## Na5CeS4 (Immm)
r2SCAN+rVV10 results
electron effective mass m<sub>n</sub>* (density of states): 11 m_e
effective density of states in the conduction band at 300 K: 9.2e+20 cm^-3
energy separation to the next conduction band of the same spin: 0.00 eV
energy distance to the bottom of the conduction band of opposite spin: 0.18 eV
m<sub>h</sub>* (DOS): 16 m_e
effective density of states for holes at T = 300 K: 1.6e+21 cm^-3

## Na<sub>3</sub>TeF (Pm-3m)
r2SCAN meta-GGA results
electron effective mass m<sub>n</sub>* (density of states): 0.27 m_e
effective density of states in the conduction band at 300 K: 3.4e+18 cm^-3
gap to the next-higher conduction band: 1.61 eV
hole effective mass: 0.87 m_e
m<sub>h</sub>* (DOS): 3.5 m_e
effective density of states for holes at T = 300 K: 1.7e+20 cm^-3

## NbCaSbO<sub>6</sub> (P-31c)
r2SCAN meta-GGA results
electron effective mass m<sub>n</sub>* (density of states): 1.4 m_e
effective density of states in the conduction band at 300 K: 4.2e+19 cm^-3
gap to the next-higher conduction band: 0.00 eV
hole effective mass: 7.0 m_e
m<sub>h</sub>* (DOS): 16 m_e
effective density of states for holes at T = 300 K: 1.6e+21 cm^-3

## La<sub>2</sub>PH<sub>3</sub> (P-3m1)
r2SCAN meta-GGA results
electron effective mass m<sub>n</sub>* (density of states): 0.94 m_e
effective density of states in the conduction band at 300 K: 2.3e+19 cm^-3
gap to the next-higher conduction band: 1.32 eV
hole effective mass: 1.1 m_e
m<sub>h</sub>* (DOS): 2.9 m_e
effective density of states for holes at T = 300 K: 1.2e+20 cm^-3

## AgLa<sub>2</sub>CsS<sub>4</sub> (Cmcm)
r2SCAN+rVV10 results
electron effective mass m<sub>n</sub>* (density of states): 1.1 m_e
effective density of states in the conduction band at 300 K: 3.1e+19 cm^-3
gap to the next-higher conduction band: 0.00 eV
hole effective mass: 2.0 m_e
m<sub>h</sub>* (DOS): 3.3 m_e
effective density of states for holes at T = 300 K: 1.5e+20 cm^-3

## Ca<sub>2</sub>GeBr<sub>6</sub> (P-31m)
r2SCAN+rVV10 results
electron effective mass m<sub>n</sub>* (density of states): 1.3 m_e
effective density of states in the conduction band at 300 K: 3.9e+19 cm^-3
gap to the next-higher conduction band: 0.17 eV
hole effective mass: 1.4 m_e
m<sub>h</sub>* (DOS): 1.4 m_e
effective density of states for holes at T = 300 K: 4.2e+19 cm^-3

## Fe<sub>2</sub>NiI<sub>6</sub>Br<sub>2</sub> (P-3)
r2SCAN+U+rVV10 results
electron effective mass m<sub>n</sub>* (density of states): 4.5 m_e
effective density of states in the conduction band at 300 K: 2.4e+20 cm^-3
energy separation to the next conduction band of the same spin: 0.02 eV
energy distance to the bottom of the conduction band of opposite spin: 0.48 eV
hole effective mass: 1.4 m_e
m<sub>h</sub>* (DOS): 2.1 m_e

## ErKCl<sub>4</sub> (C2/c)
r2SCAN+rVV10 results
electron effective mass m<sub>n</sub>* (density of states): 6.0 m_e
effective density of states in the conduction band at 300 K: 3.7e+20 cm^-3
gap to the next-higher conduction band: 0.00 eV
hole effective mass: 3.2 m_e
m<sub>h</sub>* (DOS): 12 m_e
effective density of states for holes at T = 300 K: 9.9e+20 cm^-3

## VK<sub>3</sub>Te<sub>2</sub>Se<sub>2</sub> (Fmm2)
r2SCAN+rVV10 results
electron effective mass m<sub>n</sub>* (density of states): 1.3 m_e
effective density of states in the conduction band at 300 K: 3.6e+19 cm^-3
gap to the next-higher conduction band: 0.10 eV
hole effective mass: 0.77 m_e
m<sub>h</sub>* (DOS): 0.87 m_e
effective density of states for holes at T = 300 K: 2e+19 cm^-3

## Cu<sub>2</sub>Ba<sub>2</sub>O<sub>5</sub> (Pna2<sub>1</sub>)
r2SCAN meta-GGA results
electron effective mass m<sub>n</sub>* (density of states): 9.5 m_e
effective density of states in the conduction band at 300 K: 7.3e+20 cm^-3
gap to the next-higher conduction band: 0.00 eV
hole effective mass: 12 m_e
m<sub>h</sub>* (DOS): 22 m_e
effective density of states for holes at T = 300 K: 2.6e+21 cm^-3

## TaTiO<sub>4</sub> (I4<sub>1</sub>md)
r2SCAN+U results
electron effective mass m<sub>n</sub>* (density of states): 3.1 m_e
effective density of states in the conduction band at 300 K: 1.4e+20 cm^-3
energy separation to the next conduction band of the same spin: 0.01 eV
hole effective mass: 4.8 m_e
m<sub>h</sub>* (DOS): 13 m_e
effective density of states for holes at T = 300 K: 1.1e+21 cm^-3

## NiBiO<sub>3</sub> (P2<sub>1</sub>/m)
r2SCAN+U results
electron effective mass m<sub>n</sub>* (density of states): 5.3 m_e
effective density of states in the conduction band at 300 K: 3e+20 cm^-3
energy separation to the next conduction band of the same spin: 0.01 eV
hole effective mass: 3.8 m_e
m<sub>h</sub>* (DOS): 6.8 m_e
effective density of states for holes at T = 300 K: 4.5e+20 cm^-3